Formula	Symmetry	Case	Functional	Remark	Result
α-quartz silicon dioxide	P3221	N_{O}-C_{O} pair, charge 0, C1 symmetry, atom: the defect's N, with 1 C and 2 Si as neighbours	r2SCAN meta-GGA	-	on-site force constant (stiffest axis, with all other atoms held) 38.6 eV/Å²; on-site force constant (middle axis, with all other atoms held) 33.4 eV/Å²; on-site force constant (softest axis, with all other atoms held) 8.44 eV/Å²
bare Ru(0001)	-	hexafluoroacetylacetone (enol) adsorbed, 1.01 nm² cell	r²SCAN+rVV10	-	molecular adsorption energy (negative if bound) -2.82 eV
monoclinic zirconium oxide	-	Cu_{Zr}, in its lowest form at each charge	DD-r²SCAN	not checked against measurements	transition level above valence band (-2/-3) 4.78 eV; pressure coefficient of the transition level's height above the valence band (-2/-3) 41 meV/GPa; pressure coefficient of the transition level's depth below the conduction band (-2/-3) -39 meV/GPa
cubic Laves phase Al2La	Fd-3m	-	RPBE	not checked against measurements	product ρλ of resistivity and mean free path (constant mean free path) 16.3 ×10⁻¹⁶ Ω m²
hydrogen-free a-SiOC containing 9 at.% carbon (Si42C10O64 cell)	-	reaction Si-C + H2 → Si-H + H-C of one molecule with one Si-C bond, lowest found in a search over such bonds	r²SCAN+rVV10	this method missed its lab check on reaction energies; the glass is a bond-switching model	reaction energy (from the free gas and the empty glass, negative if favourable) -1.30 eV
reaction CN* → C* + N* on Si-terminated hexagonal MoSi2(10-11)	-	-	harmonic transition-state theory on optB88-vdW//rev-vdW-DF2	the same calculation in rev-vdW-DF2 missed its lab check on barriers; the surface itself rearranges; a much lower path may exist	log10 of the forward rate constant in s⁻¹ (200 °C) -8.6; log10 of the forward rate constant in s⁻¹ (300 °C) -4.9; log10 of the forward rate constant in s⁻¹ (400 °C) -2.3
gas-phase reaction SbCl3(NHMe2) → SbCl3 + HNMe2	-	-	ωB97M-V//PBE0-D3(BJ)	not checked against measurements	bond dissociation enthalpy at 298 K 58.0 kJ/mol; Gibbs energy of reaction at 298 K and 1 bar 11 kJ/mol; Gibbs energy of reaction at 500 K and 1 bar -23 kJ/mol; Gibbs energy of reaction at 700 K and 1 bar -56 kJ/mol
amorphous indium-gallium oxide (1:5 In:Ga)	-	In atom (with a share of the trapped electrons; neighbours O at 2.15, 2.21, 2.21 and 2.56 Å; nearest metal Ga at 2.59 Å; 3.85 Å from the defect) at an O vacancy holding one H (charge -1; as H on metal; the missing O was bonded to 3 Ga; nearest metals Ga at 1.8 Å, Ga at 1.9 Å, Ga at 2.2 Å, Ga at 3.3 Å and Ga at 3.9 Å)	HSE06 on r²SCAN geometries	such values missed their lab check, which had only other elements; a learned potential made the glass; metals trap two of the electrons, and in HSE06 such forms are almost never as stable as charge +1; the sign means little, as η is near 1	quadrupole coupling C_Q of ¹¹⁵In 442 MHz; field-gradient asymmetry η 0.93
CuAu-I GaAlAs2	-	C_{As}, an ordered alloy	DD-RSH-CAM	this method missed its lab check	highest stable charge 0.00 e; lowest stable charge -1 e
hydroxylated monoclinic HfO2(-111), with 2.3 terminal OH and 2.3 bridging OH per nm²	-	O atom (in C9H17HfN2O3; bonded to 2 O) of the adsorbed product of the step O-Hf(C5H5)(NMe2)2* + O3 → O-Hf(C5H5)(NMe2)(NMeCH2-OOOH)* (earlier: HfCp(NMe2)3 binds at O-H and loses NMe2 as HNMe2), coverage 0.76 per nm²	PBEsol ΔSCF on r²SCAN+rVV10 geometries	not checked against measurements; the product may have lower forms; less sure, as electrons probably drifted into a level that the hole pulls down	core-level O 1s binding-energy shift (relative to O bonded to 2 O in gaseous O3) -7.37 eV
a-In–Ga–Zn–O with cation ratio In:Ga:Zn = 1:2:1	-	O atom (bonded to 1 In and 2 Ga; 1.65 Å from the defect) at interstitial H (charge +1; as a hydroxyl; nearest metals In at 2.5 Å, Ga at 2.5 Å, In at 2.6 Å, Ga at 3.0 Å and Ga at 3.0 Å)	LAK on r²SCAN geometries	such values missed their lab check; a learned potential made the glass; includes a lasting rearrangement of the glass	quadrupole coupling C_Q of ¹⁷O -2.50 MHz
rutile phase of TiO2	-	(111) film strained 25% of the way to the lattice of MoO2, space group C2/c, the ideal rutile cell's axes a ≤ b, single domain at 0 K and fixed strain	DFT-LDA	the same calculation in r2SCAN+rVV10 missed its lab check; undoped rutile TiO2 comes out much too soft	permittivity between fields of ±1 MV/cm (normal to the film) 223; polarization induced by 1 MV/cm (normal to the film) 19.63 μC/cm²; energy density stored at 1 MV/cm (normal to the film) 9.35 J/cm³
gas-phase ion-pair formation e⁻ + MnCp(NH2) → MnCp⁺ + NH2⁻ + e⁻	-	-	PBE0-D3(BJ)//ωB97X-D3(BJ)	not checked against measurements	thermochemical threshold energy at 0 K 9.35 eV
gas-phase dissociation of the loosely bound CH2FCF2⁻ complex into CF2⁻ and CH2F	-	parent molecule: 1,1,2-trifluoroethyl radical	ωB97M-V//ωB97X-D3(BJ)	not checked against measurements	dissociation energy at 0 K 4.39 eV
zircon-type hafnium orthosilicate	-	Al_{Si}, charge -1, atom: Si with 4 O at 1.62 to 1.63 Å, 3.6 Å from the defect	r²SCAN ΔSCF	such values missed their lab check; the frozen core may make Si's shifts 10 to 20% too large	core-level Si 2p binding-energy shift (relative to the perfect crystal) -0.27 eV; initial-state part of the Si 2p shift (relative to the perfect crystal) -0.27 eV; final-state (screening) part of the Si 2p shift (relative to the perfect crystal) 0.00 eV
D03 LaMg3	-	r2SCAN structure	HSE06 + Boltzmann transport with a constant mean free path	the same calculation in r2SCAN missed its lab check	apparent carrier density from the size of the mean Hall coefficient at 295 K 3.09 ×10²² cm⁻³; Hall mobility at 295 K per nm of mean free path 1.15 cm²/(V s)